First-principles data

| crystal | space group | case | theory | remark | result |
|---|---|---|---|---|---|
| Cu3P | P63cm, hexagonal | substitutional As impurity at the P site (As_{P}), 1 out of 6 | GGA-PBEsol | - | substitution energy E_sub 0.57 eV |
| Ge2PtS2Te2 | - | neutral vacancy on the Ge sublattice (V_{Ge}) in a sheet, periodic cell with 35 atoms | GGA-PBEsol | doubtful | VBM depth below vacuum 5.11 eV |